DFT results

Calculations on SnO2 (P42/mnm) with Br on 3.12% of the O sites (1.7×10²¹ cm⁻³) (periodic array of neutral dopants, at the undoped r2SCAN lattice, site symmetry m) with r2SCAN meta-GGA (remark: not checked against measurements; another form is close in energy, and other methods may prefer it) yield an avg. NN bond length at the Br atom of 2.467 Å, a distance from Br to its closest neighboring atom of 2.429 Å, a longest Br nearest-neighbor bond length of 2.486 Å, a distance of Br from the ideal lattice position of 0.42 Å, a mean bond distance between the atom to be replaced and its first neighbours in the perfect host crystal of 2.064 Å and a mean linear strain ε_lin if the fixed-cell constraint were released of 1.266 %.
With r2SCAN+rVV10, we obtain for a full inhibitor layer of hexafluoroacetylacetone (enol) (bound by Hhfac → C5HO2F6* + ½ H2) on clean (100)-oriented TiN surface (2.8 molecules per nm² in a 1.78 nm² surface cell) (remark: this method missed its lab check on layers' densities and losses; the full layer is bonded otherwise than a lone molecule) a mean reaction energy, ΔE_rxn, per molecule of -2.81 eV and an energy change on re-adsorption of the most loosely bound inhibitor molecule of -2.12 eV.
With transition-state theory on r2SCAN+rVV10, we obtain for the reaction [C2F3O2]* + Hf(NMe2)4 → NMe2* + [C2F3O2]Hf(NMe2)3 (Hf(NMe2)4 = tetrakis(dimethylamido)hafnium) at a full inhibitor layer of CF3COOH (bound by CF3COOH + OH* → C2O2F3* + H2O; 3.4 per nm²), less one molecule per cell, on a-SiO2 with an OH site density of 4.1 sites/nm² (1.45 nm² supercell, gas pressure 10 Pa) (remark: not checked against measurements; a higher saddle may lie on the way; an unconfirmed saddle; one patch of a glass that a learned potential made; the separated products may be too high; the slab has a lower form; with estimated vibrations) a common logarithm of the net per-site reaction rate in s⁻¹ at 150 °C, competition from other reactions ignored of 0.7, a common logarithm of the net per-site reaction rate in s⁻¹ at 250 °C, competition from other reactions ignored of -0.5 and a common logarithm of the net per-site reaction rate in s⁻¹ at 350 °C, competition from other reactions ignored of -1.2.
With HSE06-D3//r2SCAN+rVV10, we obtain for C2H2 adsorbed on Si0.5Ge0.5(100)-(2×1), with one H on each dimer atom (coverage 0.82 per nm², reacted: 1 of its C on 1 Ge, 1 of its C on 1 Si, inserted into a surface bond, and in the surface 1 Ge-Si bond opened) (remark: not checked against measurements; one random arrangement of the alloy; other products may be lower) a ΔE_ads, reactive, from the gas phase (exothermic < 0) of -2.01 eV.
Calculations on an M-phase (P21/c) HfO2 (110) film with 8 layers of metal ions and vacuum on both sides (bare slab, in-plane cell relaxed, areas from the unrelaxed cell) with HSE06 on r2SCAN+rVV10 geometries (remark: not checked against measurements; the k-mesh can miss a band edge) yield an electron affinity measured from the bulk E_C to the mean of the two surface vacuum levels of 1.25 eV.
Calculations on the reaction O-H* + RuCpEt(CO)2 → O-Ru(C5H5)(CO)2* + C2H6 (RuCpEt(CO)2 = dicarbonyl(cyclopentadienyl)(ethyl)ruthenium) on β-Si3N4(0001) with 6.0 OH and 6.0 NH per nm² (1.50 nm² cell, gas at 10 Pa) with transition-state theory on HSE06-D3(BJ)//r2SCAN+rVV10 (remark: not checked against measurements; the slab has a lower form) yield an Arrhenius activation energy of the gaseous product's desorption step, 250 °C of 0.18 eV and a log10 of the desorption rate constant of the gaseous product in s⁻¹ at 250 °C of 12.3.
With HSE06 ΔSCF, we obtain for a Si atom (bonded to 2 O at 1.61 to 1.62 Å and 2 Si at 2.42 to 2.45 Å; 0.6 Å from the defect's centre; 1.3 Å into the Si from the interface) at a regular Si-Si bond with added Cl (charge -1; 1.1 Å into the Si from the interface) in a stack of SiO2 film on the Si(001) substrate in model 2 (remark: atoms' shifts narrowly missed their lab check; one small model of the interface; the passivant doesn't stay bonded at the defect; the frozen core made Si's shifts 12% too large in test molecules) a Si 2p core-level shift relative to the mean binding energy inside defect-free Si of 1.30 eV.
With DFT (PBEsol), we obtain for Y-doped wurtzite AlN with Y on 33.3% of cation sites ((0001) film, ε_xx = ε_yy = 0%, single SQS cell (Al32Y16N48)) (remark: not checked against measurements) a stiffened longitudinal acoustic velocity along c of 7.77 km/s.